Q: What does r²SCAN+U+rVV10 give for MoTaThO6 (space group P21/c)?
A: The largest local moment is 1.70 μ_B, the magnetic polarization J is 0.00 T and the energy advantage of parallel spin alignment over the best alternative arrangement is -22 meV per magnetic atom.

Task: estimate the HSE06 hybrid DFT result for ZrHfI8 (space group P-1).
Answer: calculated min. direct gap 2.75 eV and calculated band-gap energy (incl. SOC) 2.50 eV

Task: estimate the r2SCAN meta-GGA result for the (100) surface of (NH4)3RbSn4Cl12 (space group P1).
Answer: surface energy γ 0.14 J/m^2

Q: What does r2SCAN meta-GGA give for Ir3Ti2O10 (space group Cmmm)?
A: The bulk modulus is 270 GPa.